Computed values

Formula & Space group & System & Functional & Remark & Result \\
\hline
bixbyite In$_2$O$_3$ & #206 & interstitial Si, defect charge +4, concentration 1e20 cm⁻³, carrier-phonon scattering not included & HSE06 (partly with r²SCAN force constants) + T-matrix and Boltzmann transport & the same calculation in r2SCAN missed its lab check on dopants that give free carriers; the defect's scattering is probably a little low & mode-averaged phonon-defect scattering rate at ν = 0.5 THz 0.37 ns⁻¹; mode-averaged phonon-defect scattering rate at ν = 1 THz 7.9 ns⁻¹; mode-averaged phonon-defect scattering rate at ν = 1.5 THz 60 ns⁻¹; mode-averaged phonon-defect scattering rate at ν = 2 THz 130 ns⁻¹; mode-averaged phonon-defect scattering rate at ν = 3 THz 190 ns⁻¹; mode-averaged phonon-defect scattering rate at ν = 4 THz 170 ns⁻¹ \\
beta-Ga2O3 & C2/m & interstitial N, neutral, 1 unpaired electron, 1e20 defects/cm³ & HSE06 (partly with r²SCAN force constants) + T-matrix and Boltzmann transport & the same calculation in r2SCAN missed its lab check; leaves out scattering by the defect's spin or reorientation; the longest shear waves are probably too slow & mode-averaged phonon-defect scattering rate at ν = 1 THz 0.24 ns⁻¹ \\
rhombohedral ZnInGaO$_4$ & #160 & Y atom occupying a Ga lattice site, ordered approximant, 1×10²⁶ neutral defects/m³ & HSE06 (partly with r²SCAN force constants) + T-matrix and Boltzmann transport & the same calculation in r2SCAN missed its lab check; the real, disordered material conducts heat much less well & mode-averaged phonon-defect scattering rate at ν = 1.5 THz 0.53 ns⁻¹; mode-averaged phonon-defect scattering rate at ν = 2 THz 3.6 ns⁻¹ \\
ZnO & - & Pd atom occupying a Zn lattice site, charge state +1, 3 unpaired electrons, free-carrier scattering neglected, defect concentration 1 × 10²⁰ cm⁻³ & PBEsol (partly with r²SCAN force constants) + T-matrix and Boltzmann transport & the same calculation in r2SCAN missed its lab check on dopants that give free carriers; the defect's scattering is probably a little low; leaves out scattering by the defect's spin or reorientation & mode-averaged phonon-defect scattering rate at ν = 1.5 THz 18 ns⁻¹; mode-averaged phonon-defect scattering rate at ν = 2 THz 130 ns⁻¹; mode-averaged phonon-defect scattering rate at ν = 3 THz 40 ns⁻¹; mode-averaged phonon-defect scattering rate at ν = 4 THz 39 ns⁻¹ \\
ZnSe & - & P atom occupying a Se lattice site, defect charge -1, concentration 1e20 cm⁻³, carrier-phonon scattering not included & r²SCAN + T-matrix and Boltzmann transport & this method missed its lab check on dopants that give free carriers; the defect's scattering is probably a little low & mode-averaged phonon-defect scattering rate at ν = 0.5 THz 0.011 ns⁻¹; mode-averaged phonon-defect scattering rate at ν = 1 THz 0.23 ns⁻¹; mode-averaged phonon-defect scattering rate at ν = 1.5 THz 1.8 ns⁻¹; mode-averaged phonon-defect scattering rate at ν = 2 THz 16 ns⁻¹; mode-averaged phonon-defect scattering rate at ν = 3 THz 53 ns⁻¹ \\
4H-SiC & P63mc & Mo on Si's site, 4H polytype, quasi-cubic (k) Si site, charge +1, 1 unpaired electron, no free-carrier scattering, 1e20 defects/cm³ & r²SCAN + T-matrix and Boltzmann transport & this method missed its lab check on dopants that give free carriers; the defect's scattering is probably a little low; leaves out scattering by the defect's spin or reorientation; rough, as its electronic state depends on the k-points & mode-averaged phonon-defect scattering rate at ν = 2 THz 0.93 ns⁻¹; mode-averaged phonon-defect scattering rate at ν = 3 THz 10 ns⁻¹; mode-averaged phonon-defect scattering rate at ν = 4 THz 270 ns⁻¹; mode-averaged phonon-defect scattering rate at ν = 6 THz 200 ns⁻¹; mode-averaged phonon-defect scattering rate at ν = 8 THz 110 ns⁻¹; mode-averaged phonon-defect scattering rate at ν = 12 THz 84 ns⁻¹ \\
AlN & - & interstitial Pt, neutral, defect concentration 1 × 10²⁰ cm⁻³ & PBEsol (partly with r²SCAN force constants) + T-matrix and Boltzmann transport & the same calculation in r2SCAN missed its lab check & mode-averaged phonon-defect scattering rate at ν = 2 THz 37 ns⁻¹; mode-averaged phonon-defect scattering rate at ν = 3 THz 150 ns⁻¹; mode-averaged phonon-defect scattering rate at ν = 4 THz 170 ns⁻¹; mode-averaged phonon-defect scattering rate at ν = 6 THz 160 ns⁻¹; mode-averaged phonon-defect scattering rate at ν = 8 THz 180 ns⁻¹; mode-averaged phonon-defect scattering rate at ν = 12 THz 200 ns⁻¹ \\